Calculated properties

Task: estimate the HSE06 result for an interstitial Ir atom in baddeleyite-type HfO₂ (net spin 0 μB at charge +3 and 1 μB at charge +2) (remark: a lower electronic state was found; the host also self-traps holes; such energies were too low in their lab check).
Answer: optical ionization energy (vertical) for hole detrapping from charge +3 4.48 eV